DFT results

Q: What does LAK on r²SCAN geometries give for an O atom (neighbours Ga at 1.82 Å (which has 4 O), Zn at 2.01 Å (4 O), In at 2.08 Å (4 O); 2.77 Å from the defect) at an O vacancy (charge +2; the missing O was bonded to 1 Ga and 3 Zn; nearest metals Ga at 2.1 Å, Zn at 2.2 Å, Zn at 2.3 Å, Zn at 2.7 Å and Zn at 3.2 Å) in In-Ga-Zn oxide (amorphous, 2:1:2 metal atomic ratio) (remark: such values missed their lab check; a learned potential made the glass; includes a lasting rearrangement of the glass)?
A: The ¹⁷O quadrupolar coupling constant C_Q is 4.92 MHz and the quadrupole asymmetry parameter η is 0.83.

Task: estimate the rev-vdW-DF2//r²SCAN+rVV10 result for SiH<sub>2</sub> on a Si(100)-(2×1) slab whose dimers each hold one OH and one H, with all OH on the same side of the row (coverage 0.85 per nm², reacted: SiOH3 (with OH from the surface, on Si)) (remark: not checked against measurements; other products may be lower).
Answer: reaction energy for chemisorption from the gas, with reaction at the surface (negative = exothermic) -2.99 eV

Q: What does optB88-vdW on rev-vdW-DF2 geometries give for an ordered monolayer of the thiol C11H24OS (R-SH → RS* + ½ H2, R = 11-hydroxyundecyl) on clean ruthenium (0001) surface (2-molecule cell, 4.54 molecules/nm²) (remark: this kind of calculation missed its lab check; such changes were mostly too negative; noisy by about 0.05 eV)?
A: The work function difference (coated minus uncoated) is -2.14 eV.

Q: What does PBE0-D3(BJ)//ωB97X-D3(BJ) give for the Zr(OH)<sub>3</sub>⁺ + OH + 2e⁻ channel in electron ionization of gas-phase Zr(OH)<sub>4</sub> (remark: not checked against measurements)?
A: The thermodynamic energy threshold E<sub>thr</sub> at 0 K is 11.55 eV.

Q: What does transition-state theory on HSE06-D3(BJ)//r²SCAN+rVV10 give for Mo(CO)6 adsorbed on a full inhibitor layer of benzotriazole (bound by benzotriazole + NH2* → C6H4N3* + NH3; 3.4 per nm²) on amorphous Si3N4 with 4.3 NH2 and 4.3 NH per nm² (1.16 nm² cell, gas at 10 Pa) (remark: not checked against measurements; one patch of a glass that a learned potential made; the slab has a lower form; with estimated vibrations)?
A: The log10(equilibrium coverage) of the molecularly adsorbed species at 250 °C, as a fraction of sites and with reactions neglected is -6.6.

Q: What does ωB97M-V//ωB97X-D3(BJ) give for the gas-phase dissociation WO(OMe) → W(OMe) + O (remark: not checked against measurements; a ground state's spin is unsure)?
A: The bond dissociation energy at 0 K is 7.47 eV.

Task: estimate the HSE06 ΔSCF on r²SCAN geometries result for a Ga atom (neighbours O at 1.81, 1.82, 1.88 and 1.90 Å; nearest metal Zn at 3.01 Å; 2.41 Å from the defect) at interstitial H (charge +1; as a hydroxyl; nearest metals Ga at 2.4 Å, Zn at 2.7 Å, Zn at 2.9 Å, Zn at 2.9 Å and Ga at 3.1 Å) in amorphous InGaZnO4 of low density (5.24 g/cm³) (remark: not checked against measurements; a learned potential made the glass; without the cell's charged background, about 0.2 eV higher per unit of positive charge).
Answer: Ga 2p XPS binding energy shift vs. the mean over Ga atoms in the defect-free film 0.20 eV

Task: estimate the PBEsol ΔSCF on r²SCAN+rVV10 geometries result for a C atom (bonded to 3 H and N; one of 6 alike) of intact adsorbed Al(NMe2)3 on α-cristobalite SiO<sub>2</sub> (101) with silanol number α<sub>OH</sub> = 4.9 nm⁻² (single silanols) (0.61 nm⁻² coverage) (remark: its lab check passed, but had no case like this; at best metastable, as a reacted form is lower).
Answer: C 1s binding energy (referenced to the vacuum level of the adsorbate-free surface, calibrated to one measured line) 290.81 eV

Task: estimate the DD-r²SCAN + one-dimensional multiphonon theory with HSE06 coupling result for W<sub>Ga</sub> in alpha-gallium mononitride (total magnetic moment 1 μB for q = +2 and 2 μB for q = +1) (remark: other routes probably dominate; such values missed their lab check badly, and real capture can be far faster).
Answer: direct multiphonon electron capture cross-section at 300 K, charge state +2 4.2e-18 cm²

Task: estimate the scalar-relativistic LDA result for an isolated pair of neutral Ge and Hf atoms (lowest electronic state found, relative to the separate atoms) (remark: not checked against measurements).
Answer: interaction energy at a separation of 0.8 Å 456.3 eV and interaction energy at a separation of 0.9 Å 276.1 eV

Task: estimate the r2SCAN result for chlorine at the coincidence-lattice interface of molybdenum (110) with the nitrogen-terminated (111) face of TiN (one impurity atom per 0.98 nm², near-coincidence match of 14:13 surface cells, in-plane rotation 0.8°, misfit accommodated by straining TiN 0.2% and -2.7%) (remark: this method missed its lab check; an idealized interface, with no sites tried inside the TiN; the fracture surfaces are metastable).
Answer: Rice-Wang strengthening energy per solute atom (positive = strengthening, negative = embrittling), solute remaining on the Mo surface -5.04 eV and ΔW<sub>sep</sub> (solute on the Mo fracture surface) -0.82 J/m2

Q: What does DD-r²SCAN give for Zr<sub>Si</sub> in 4H-carborundum in P6<sub>3</sub>mc, hexagonal (lowest-energy configuration for each charge state) (remark: not checked against measurements)?
A: The relaxation volume of the defect with charge 0 is 10.7 Å^3, the strain derivative of the formation energy in charge state 0 under tensile biaxial strain in the (001) plane is -336 meV/% and the strain coefficient of the formation energy for uniaxial stress along [100], tension positive, charge state q = 0 is -134 meV/%.